DFT results

## OBO/Ru(0001) adsorption system
rev-vdW-DF2 results
remark: this method missed its lab check
formation energy (against H2O(g), BH3(g) and H2(g)): -2.87 eV